First-principles data

We ran HSE06 on Pt_i in low quartz (silica) (total spin moment of 1 μB in the -1 charge state and 0 μB in the -2 charge state, with a metastable structure in the -2 charge state) (remark: one charge is never the lowest (negative U); such values missed their lab check) and found that its emission width at 0 K (hole capture at charge -2) is 0.53 eV. When Vac_O in m-zirconium dioxide (O site surrounded by 4 Zr atoms averaging 2.21 Å away, m_tot(q = 0) = 0 μB, m_tot(q = -1) = 1 μB) is calculated with HISS (remark: the host also self-traps holes; such values missed their lab check), the emission width at 0 K (hole capture at charge -1) is 0.50 eV. When interstitial Ir in monoclinic HfO2 in P21/c (net spin 0 μB at charge +3 and 1 μB at charge +2) is calculated with r²SCAN (remark: a lower electronic state was found; such values missed their lab check), the emission width at 0 K (electron capture at charge +3) is 0.64 eV. We ran HISS on Fe_Si in diamond cubic silicon in Fd-3m, No. 227 (M_tot = 4 μ_B at q = 0, M_tot = 5 μ_B at q = -1) (remark: the spin is unsure; such values missed their lab check) and found that its emission width at 0 K (electron capture at charge 0) is 0.11 eV and its emission width at 0 K (hole capture at charge -1) is 0.11 eV. When Nb_Si in β-silicon nitride (M_tot = 1 μ_B at q = 0, M_tot = 2 μ_B at q = -1) is calculated with HSE06 (remark: such values missed their lab check), the emission width at 0 K (electron capture at charge 0) is 0.52 eV and the emission width at 0 K (hole capture at charge -1) is 0.52 eV. When vanadium (V, which isn't a vacancy) on Si's site in 4H-SiC in P63mc (on the quasi-cubic site of Si, net spin 0 μB at charge +1 and 1 μB at charge 0) is calculated with HSE06 (remark: such values missed their lab check), the emission width at 0 K (electron capture at charge +1) is 0.43 eV and the emission width at 0 K (hole capture at charge 0) is 0.42 eV. When Ru_Ga in α-gallium nitride (total spin moment of 3 μB in the 0 charge state and 4 μB in the -1 charge state, with a metastable structure in the 0 charge state) is calculated with HSE06 (remark: a lower electronic state was found; the spin is unsure; such values missed their lab check), the emission width at 0 K (hole capture at charge -1) is 0.34 eV. We ran r²SCAN on As on Ga's site in zinc-blende GaAs in F-43m (net spin 1 μB at charge +1 and 0 μB at charge 0) (remark: this level is far from its measurements; such values missed their lab check) and found that its emission width at 0 K (electron capture at charge +1) is 0.11 eV and its emission width at 0 K (hole capture at charge 0) is 0.11 eV. We ran HISS on Rh_Al in α-aluminum oxide (M_tot = 0 μ_B at q = 0, M_tot = 1 μ_B at q = -1) (remark: such values missed their lab check) and found that its emission width at 0 K (hole capture at charge -1) is 0.81 eV. When W_Ga in β-gallium(III) oxide in C2/m, No. 12 (Ga site surrounded by 6 O atoms averaging 2.00 Å away, m_tot(q = +3) = 0 μB, m_tot(q = +2) = 1 μB) is calculated with HISS (remark: such values missed their lab check), the emission width at 0 K (electron capture at charge +3) is 0.57 eV. We ran HSE06 on a vanadium interstitial defect in zinc-blende Si0.5Ge0.5 (ordered-alloy cell, spin magnetization 2 μB with defect charge +1 and 1 μB with defect charge 0, defect charge +1 taken in a metastable atomic arrangement) (remark: a lower electronic state was found; the spin is unsure; such values missed their lab check) and found that its emission width at 0 K (hole capture at charge 0) is 0.10 eV. We ran HISS on a vacancy of O in hexagonal La2O3 in P-3m1 (on the O site with 4 La neighbours at a mean 2.39 Å, net spin 0 μB at charge +2 and 1 μB at charge +1, in a metastable form at charge +1) (remark: the host also self-traps holes; such values missed their lab check) and found that its emission width at 0 K (hole capture at charge +1) is 0.45 eV. We ran r²SCAN on a vanadium interstitial defect in diamond-cubic germanium (M_tot = 3 μ_B at q = +2, M_tot = 4 μ_B at q = +1) (remark: such values missed their lab check) and found that its emission width at 0 K (electron capture at charge +2) is 0.03 eV and its emission width at 0 K (hole capture at charge +1) is 0.03 eV. We ran HISS on W_Sn in rutile tin dioxide (M_tot = 0 μ_B at q = +2, M_tot = 1 μ_B at q = +1) (remark: such values missed their lab check) and found that its emission width at 0 K (hole capture at charge +1) is 0.52 eV. We ran DD-r2SCAN on W on In's site in InGaZnO4 in P2/m (with its cations ordered, on the In site with 6 O neighbours at a mean 2.19 Å, net spin 0 μB at charge +3 and 1 μB at charge +2) (remark: such values missed their lab check) and found that its emission width at 0 K (hole capture at charge +2) is 0.37 eV.